hexagonal B3N8Ta3 [P-6] | r2SCAN (remark: doubtful) | hole mass (harmonic mean over directions): 1.345 m_e
cubic AgCl6Cs2Sb, +2% biaxial strain in the (110) plane | LDA | hole mass (harmonic mean over directions): 0.342 m_e
orthorhombic Br2OSr2 [Cmmm] | WC | hole mass (harmonic mean over directions): 1.317 m_e
cubic Ba2O6TiZr [Fm-3m] | PBEsol (remark: doubtful) | hole mass (harmonic mean over directions): 1.139 m_e
YAlN2 [P4/mmm] | r2SCAN | hole mass (harmonic mean over directions): 0.292 m_e | shear modulus (Hill average): 143.2 GPa | Young's modulus (Hill average): 342.9 GPa | elastic constant C11: 384.9 GPa | elastic constant C12: 67.90 GPa
HfI2P2Zr, free-standing 2D crystal | PBEsol | hole mass (harmonic mean over directions): 0.325 m_e
K2SbNbO6 [Pm], +1.5% shear strain between [100] and [010] | PBEsol (remark: doubtful: it relaxed to a cell whose proportions differ from the given one's by over 8%) | hole mass (harmonic mean over directions): 1.206 m_e | energy relative to the unstrained cell: 1.040 meV/atom | shear stress: 1.467 GPa
tetragonal O5PbW [I4mm] | PBEsol (remark: doubtful) | hole mass (harmonic mean over directions): 1.604 m_e
Sr3ZrSn2O9 [Cmmm], -1% biaxial strain in the (010) plane | PBEsol (remark: doubtful) | hole mass (harmonic mean over directions): 1.110 m_e
cubic F3Y [Fm-3m] | PBEsol | hole mass (harmonic mean over directions): 2.326 m_e
ZnGa2S2Se2 [C2] | PBE | hole mass (harmonic mean over directions): 0.337 m_e
trigonal C2SiTi [P3m1], +1% biaxial strain in the (0001) plane | PBEsol (remark: doubtful) | hole mass (harmonic mean over directions): 4.447 m_e
orthorhombic O6Pb2SnTi [Pmm2] | r2SCAN | hole mass (harmonic mean over directions): 0.605 m_e
orthorhombic O5Ta2 [Pmmn], -1% biaxial strain in the (010) plane | PBE | hole mass (harmonic mean over directions): 2.198 m_e | energy relative to the unstrained cell: 3.208 meV/atom | mean in-plane stress, positive in tension: -3.856 GPa
cubic AlBiCa2O6 [Fm-3m], at 6 GPa | r2SCAN (remark: doubtful) | hole mass (harmonic mean over directions): 0.955 m_e
orthorhombic Ge2Si [Imm2] | GFN1-xTB (tight binding) | hole mass (harmonic mean over directions): 0.156 m_e
orthorhombic ordered Sn0.75Si0.25O2 [Pmmm], +2% biaxial strain in the (010) plane, other dimensions held | PBE | hole mass (harmonic mean over directions): 2.078 m_e | mean in-plane stress, positive in tension: 9.107 GPa
trigonal Al3As2Sb [P3m1] | PBEsol | hole mass (harmonic mean over directions): 0.267 m_e
rhombohedral Cl8Na2Ti3 [R3m] | r2SCAN | hole mass (harmonic mean over directions): 7.083 m_e
BaSrZr2O6 [Cmcm], +0.8% biaxial strain in the (001) plane | PBE (remark: doubtful) | hole mass (harmonic mean over directions): 2.129 m_e
Pb3ZrTi2O9 [Pm], -0.8% biaxial strain in the (010) plane | PBE (remark: doubtful) | hole mass (harmonic mean over directions): 0.581 m_e
tetragonal CaO6Sn2Sr [P4/mmm] | LDA (remark: doubtful) | hole mass (harmonic mean over directions): 1.004 m_e
In2AlAs3 [Pm] | PBE (remark: doubtful: the gap is so narrow that the bands may be inverted) | hole mass (harmonic mean over directions): 0.058 m_e
trigonal ordered Sn0.5Si4.5C [P3], -1% biaxial strain in the (0001) plane | PBE | hole mass (harmonic mean over directions): 0.427 m_e | energy relative to the unstrained cell: 3.051 meV/atom | mean in-plane stress, positive in tension: -2.768 GPa